Calculated properties

r²SCAN+D4 run on PtGa2V2Te7 in P3m1, temperature: 300 finished: four-phonon scattering fraction for heat-carrying modes at 300 K from the Boltzmann transport equation with r2SCAN = 8.3 %, phonon MFP at 50% of cumulative κ_L at 300 K from the Boltzmann transport equation with r2SCAN = 71.3 nm